Simulation summary

Within GGA-PBEsol, the Co-Pt-Cu compound CoPtCu in #156 ((0001)-plane biaxial strain: +1.6%, cell clamped out of plane) is found to have a magnetic moment of 0.66 μB per atom.